Calculated properties

HSE06@PBE predicts that rhombohedral AlInO3 (R3c) ((0001) plane strained biaxially by +1.5%) has a calculated energy band gap of 3.86 eV.
PBEsol+D3 predicts that orthorhombic Al4PSb3 (Amm2) (keeping the Ga4PSb3 lattice) has a calculated energy band gap of 0.29 eV.